Simulation summary

With HSE06@PBE, we obtain for In3Cl2I [P-6m2, #187] a calculated E_gap of 1.65 eV.

With r2SCAN meta-GGA, we obtain for Mn4InAlB4 [Cmmm, #65] a calculated E_gap of 0.00 eV.